[r²SCAN ΔSCF on r²SCAN+rVV10 geometries] Ir(111), with a quarter layer of O in fcc hollows (2×2), Cl atom (in CH3AlCl; bonded to Al) of reacted AlMe2Cl (split into CH3AlCl (on Ir and O) and CH3 (on O)), coverage 0.98 per nm² (remark: not checked against measurements; other products may be lower): core-level Cl 2p3/2 binding-energy shift (relative to Cl bonded to Al in gaseous AlMe2Cl, after adding the adsorbate-free surface's work function) = -1.23 eV, initial-state part of the Cl 2p3/2 shift (relative to Cl bonded to Al in gaseous AlMe2Cl, after adding the adsorbate-free surface's work function) = 0.63 eV, final-state (screening) part of the Cl 2p3/2 shift (relative to Cl bonded to Al in gaseous AlMe2Cl, after adding the adsorbate-free surface's work function) = -1.86 eV
[RPBE ΔSCF on r²SCAN+rVV10 geometries] clean (110) surface of molybdenum, Cl atom (in Cl3Hf; bonded to Hf, and to Mo of the surface; one of 2 alike) of the adsorbed product of the step HfCl4 → HfCl3* + Cl*, coverage 0.89 per nm² (remark: not checked against measurements; the product may have lower forms): core-level Cl 2p3/2 binding-energy shift (relative to Cl bonded to Hf in gaseous HfCl4, after adding the adsorbate-free surface's work function) = -2.35 eV
[r²SCAN ΔSCF on r²SCAN+rVV10 geometries] amorphous InGaZnO4 with 6.9 OH groups/nm², Cl atom (bonded to Hf; accepting an H bond from O; Cl-Hf 2.43 Å) of intact adsorbed HfCl4, coverage 0.86 per nm² (remark: not checked against measurements; one small patch, and a learned potential made the glass; the surface is metastable, as it has a lower form; a bond of the surface opens): core-level Cl 2p3/2 binding-energy shift (relative to Cl bonded to Hf in gaseous HfCl4) = -3.71 eV, initial-state part of the Cl 2p3/2 shift (relative to Cl bonded to Hf in gaseous HfCl4) = -2.64 eV, final-state (screening) part of the Cl 2p3/2 shift (relative to Cl bonded to Hf in gaseous HfCl4) = -1.07 eV
[r²SCAN ΔSCF on r²SCAN+rVV10 geometries] bare Cu(111), Cl atom (bonded to Mo, and to Cu of the surface; one of 2 alike) of intact adsorbed MoCl5, coverage 1.14 per nm² (remark: not checked against measurements; may include a change of magnetic state): core-level Cl 2p3/2 binding-energy shift (relative to Cl bonded to H in gaseous HCl, after adding the adsorbate-free surface's work function) = -4.25 eV, final-state (screening) part of the Cl 2p3/2 shift (relative to Cl bonded to H in gaseous HCl, after adding the adsorbate-free surface's work function) = -4.23 eV